Computed values

r²SCAN predicts that the C4 Cr2 Nb1 Ta1(11-20) surface (R-3m, #166) (6.1 Å thick film) has a mean distance to the closest neighbouring atom of 2.027 Å, a geometric slab thickness excluding atomic radii of 4.557 Å and a shortest interatomic distance of 2.005 Å. HSE06 gives the B1 C2 Cs1 F8(010) surface (P21/m, #11) (3.8 Å thick film) a mean distance to the closest neighbouring atom of 1.515 Å, a geometric slab thickness excluding atomic radii of 2.291 Å and a shortest interatomic distance of 1.351 Å. HSE06 predicts that the chalcopyrite BeGeAs2(110) surface (3.8 Å thick film) has a mean distance to the closest neighbouring atom of 2.246 Å, a geometric slab thickness excluding atomic radii of 2.377 Å and a shortest interatomic distance of 2.188 Å. PBEsol gives a (100)-oriented slab of Al2 Ga1 La1 Pd1 (film thickness ca. 9 Å, Miller indices {100} in the underlying tetragonal lattice, Tl substitution at the outermost Al positions) a mean distance to the closest neighbouring atom of 2.674 Å, a separation of the outermost nuclei along the surface normal of 8.121 Å and a separation between a replacement atom and the closest atom in the rest of the thin film of 2.763 Å. r²SCAN predicts that the N1 Ni1 Si1 Y1(100) surface (P4/nmm, #129) (5.4 Å thick film) has a mean distance to the closest neighbouring atom of 1.983 Å, a geometric slab thickness excluding atomic radii of 3.970 Å and a shortest interatomic distance of 1.720 Å. r²SCAN predicts that the Ir2 Sn3(010) surface (C2/c, #15) (9.0 Å thick film) has a mean distance to the closest neighbouring atom of 2.569 Å, a geometric slab thickness excluding atomic radii of 7.587 Å and a shortest interatomic distance of 2.533 Å. r²SCAN predicts that the Se3 Ti2(10-11) surface (R-3c, #167) (10.3 Å thick film) has a mean distance to the closest neighbouring atom of 2.472 Å, a geometric slab thickness excluding atomic radii of 11.06 Å and a shortest interatomic distance of 2.367 Å. r²SCAN predicts that the Cr1 Na1 Se2(11-20) surface (R3m, #160) (7.4 Å thick film) has a mean distance to the closest neighbouring atom of 2.552 Å, a geometric slab thickness excluding atomic radii of 5.798 Å and a shortest interatomic distance of 2.409 Å.